Simulation summary

Task: estimate the HSE06 on r2SCAN geometries result for a Ga atom (bonded to 5 O; to 4 O without the defect; 2.84 Å from the defect) at an O vacancy (charge +2; the missing O was bonded to 1 In, 1 Ga and 1 Zn; nearest metals In at 2.2 Å, Zn at 2.2 Å, Ga at 2.8 Å, Zn at 3.1 Å and In at 3.5 Å) in a-InGaZnO₄ (low density, 5.24 g/cc) (remark: such values missed their lab check; a learned potential made the glass; includes a lasting rearrangement of the glass).
Answer: gallium-71 quadrupolar coupling C_Q -21.3 MHz